| crystal | space group | case | functional | remark | result | measured |
|---|---|---|---|---|---|---|
| WP | P-6m2 | neutral C_i defect, 36-atom host supercell, W-rich regime | PBE | - | defect formation energy 3.75 eV | - |
| SiP | - | sheet | PBE | - | electron affinity 3.93 eV | - |
| dreyerite (BiVO4) | - | (110)-oriented surface, 10.5 Å slab | r2SCAN | doubtful: it includes the strain energy of another functional's geometry | surface energy 0.58 J/m² | - |
| (11-20) Pb3S2Se surface | P-3m1 | 4.2 Å slab | rev-vdW-DF2 | - | ionization potential 4.75 eV | - |
| (100) TiNiGe2 surface | Pmn2_1 | 3.9 Å slab | r2SCAN | - | work function 4.59 eV | - |
| (100) SnSi2 surface | I4/mmm | 8.3 Å slab | PBEsol | doubtful | density of states within about 0.2 eV of the Fermi level 0.535 states/eV per atom | - |
| (10-10) CaMgS2 surface | R-3m | 4.5 Å slab | PBE+D3 | doubtful: it includes the strain energy of another functional's geometry | surface energy 0.93 J/m² | - |
| GaAl2As2Sb | Cm | - | PBE | - | volume 25.7 Å³ per atom | - |
| Mn3Co3S2O4 | C2/m | - | PBEsol | - | volume 10.1 Å³ per atom | - |
| (010) RhCo2 surface | Immm | 7.2 Å slab | PBEsol | - | work function 4.71 eV | - |
| (0001) α-Ti surface | - | 11.5 Å slab | PBE | - | density of states within about 0.2 eV of the Fermi level 1.411 states/eV per atom | - |
| Ga3AlAs3Sb | Cm | - | PBE | - | volume 25.3 Å³ per atom | - |
| ordered AlP0.5As0.5 | R3m | neutral V_Al defect (next to 3 As and 1 P), periodic cell with 52 atoms | HSE06 | doubtful | net spin moment of the cell 3 μB | - |
| (001) triclinic RuP4 surface | - | 11.7 Å slab | LDA | - | electron affinity 4.98 eV | - |
| SnO2 | - | P substituting for O in a sheet, 7.14% P | r2SCAN | doubtful | electron affinity 6.44 eV | - |
| Cd2ZnS2Se | P3m1 | - | HSE06@PBE | - | computed band gap 1.92 eV | - |
| (110) CuIn4 surface | Ccce | 10.9 Å slab | PBEsol | - | work function 4.17 eV | - |
| ordered Sn0.25Si0.25Ge0.5 | R3m | neutral Ge_Si defect (site 1 of 2), 32 atoms per supercell, pure elements as reference | LDA | - | defect formation energy -0.11 eV | - |
| orthorhombic ZnSiN2 | Pna2_1 | - | PBE | doubtful: it includes the strain energy of another functional's geometry | energy of formation -0.80 eV per atom | - |
| CuGa2SiN4 | P-6m2 | - | PBEsol | - | density of states within about 0.4 eV of the Fermi level 0.166 states/eV per atom | - |
| ScGaGeSiO7 | P1 | - | PBEsol | - | elastic Debye temperature 561.4 K | - |
| siderite (FeCO3) | - | B_C defect, 25% B doping | LDA | - | density of states within about 0.4 eV of the Fermi level 0.653 states/eV per atom; spin polarisation near the Fermi level -99.03 %; net spin moment of the cell 17 μB; largest spin moment on one atom 3.520 μB | - |
| As2SbTe3 | P3m1 | Br_Te defect (site 6 of 6), 1-in-18 replacement | PBE | - | lattice constant a 4.183 Å; lattice constant c 23.41 Å; mean distance from the doped site to its 6 nearest neighbours 3.194 Å; change in volume per atom 0.911 % | - |
| AuCuSn2 | Imm2 | (010) surface, 10.5 Å film | r2SCAN | doubtful: it includes the strain energy of another functional's geometry | surface energy 1.07 J/m² | - |
| ordered Mg3Sb1.5As0.5 | Cm | - | PET-MAD-S 1.6 (machine-learned potential) | - | highest zone-centre vibration of the computed cell 314.2 cm⁻¹ | - |
| TiSiGe | F222 | (110) surface, 4.3 Å film | vdW-DF-cx | - | computed band gap 0.00 eV | - |
| ordered In0.5Ga0.5P | Pmn2_1 | - | HSE06@PBE | - | computed band gap 1.84 eV | In0.5Ga0.5P (alloy, F-43m): band gap = 1.9 eV (298 K, direct, random alloy (disordered Ga/In)) |
| Al2TaNbO8 | Cm | - | PBE | - | mean electron mass 2.25 electron masses | - |
| PtHgIn | P42/mmc | - | PET-OMAD-S (machine-learned potential) | - | energy of formation -0.22 eV per atom | - |
| (010) SnGe2N4 surface | P2_1/m | 4.8 Å slab | LDA | - | electron affinity 5.99 eV | - |
| Cd6ZnS7 | R3 | - | PBE+D3 | - | computed widest gap near the Fermi level 1.217 eV; computed gap between filled and empty levels 1.217 eV | - |
| Sr2CdSi2O7 | P-42_1m | - | LAK | - | hole mass (harmonic mean over directions) 2.598 m_e | - |